Simulation summary

Within DFT (PBEsol), PbBiAlTiO₆ in P4/m is found to have a net magnetization of 0.00 Bohr magnetons per atom.
V2O5 in P-4m2 was studied in r2SCAN meta-GGA, where its net magnetization equals 0.00 Bohr magnetons per atom.
Within r2SCAN meta-GGA, Tl₃BiSe₃ in R3m is found to have a net magnetization of 0.00 Bohr magnetons per atom.
Within HSE06 hybrid DFT, Hf2TaO5N in P21/c is found to have a net magnetization of 0.00 Bohr magnetons per atom.
Lu₁₇HfZr₇Al₁₅C₃₂ in Cm was studied in r2SCAN meta-GGA, where its net magnetization equals 0.00 Bohr magnetons per atom.
Zn4GaSbSe8 in P-4 was studied in r2SCAN+rVV10, where its net magnetization equals 0.00 Bohr magnetons per atom.
Na₂Sc₂SnS₆ in C2/m was studied in r2SCAN meta-GGA, where its net magnetization equals 0.00 Bohr magnetons per atom.
Within r2SCAN+rVV10, CsBa₄Ag₄ in Pmmn is found to have a net magnetization of 0.00 Bohr magnetons per atom.
Ba2Ca3Si2N6 in C2/c was studied in r2SCAN meta-GGA, where its net magnetization equals 0.00 Bohr magnetons per atom.
MgNi₂ in P6₃/mmc was studied in r2SCAN meta-GGA (remark: the magnetic order is undecided), where its net magnetization equals 0.24 Bohr magnetons per atom.
Within r2SCAN meta-GGA, BeIn₂O₄ in Pnma is found to have a net magnetization of 0.00 Bohr magnetons per atom.
Within r2SCAN+rVV10, PbCdI₄ in P2₁/c is found to have a net magnetization of 0.00 Bohr magnetons per atom.
Ga₃SbAs₂ in Imm2 was studied in r2SCAN+rVV10, where its net magnetization equals 0.00 Bohr magnetons per atom.
K₂Cr₂AsS₃ in R3̄m was studied in r2SCAN meta-GGA, where its net magnetization equals 0.62 Bohr magnetons per atom.
Within r2SCAN meta-GGA, GaAsSe in P3m1 is found to have a net magnetization of 0.00 Bohr magnetons per atom.
Ti₄VC₅ in I4/m was studied in r2SCAN meta-GGA, where its net magnetization equals 0.00 Bohr magnetons per atom.
Ti₂Fe₂Ru₂AlSiH in Pmmm was studied in r2SCAN meta-GGA (remark: the magnetic order is undecided), where its net magnetization equals 0.00 Bohr magnetons per atom.
Within r2SCAN meta-GGA, Ca₃Mg₂Cu₂As₄ in P3̄m1 is found to have a net magnetization of 0.00 Bohr magnetons per atom.
Within r2SCAN meta-GGA, Co₃Ir₂Ga₄Al in C2/m is found to have a net magnetization of 0.00 Bohr magnetons per atom.
Within HSE06 hybrid DFT, ordered InAs₀.₅P₀.₅ in I4̄2d is found to have a net magnetization of 0.00 Bohr magnetons per atom.
Co₃Ni₂Te in P6₃/m was studied in r2SCAN meta-GGA, where its net magnetization equals 1.05 Bohr magnetons per atom.
Within r2SCAN meta-GGA, Th₃MnSi₅ in Fdd2 is found to have a net magnetization of 0.00 Bohr magnetons per atom.
Gd₂Al₂Si₃O₁₂ in I4₁/acd was studied in r2SCAN meta-GGA (remark: the magnetic order is undecided), where its net magnetization equals 0.00 Bohr magnetons per atom.
Ba2PdHfO6 in Fm-3m was studied in r2SCAN meta-GGA, where its net magnetization equals 0.00 Bohr magnetons per atom.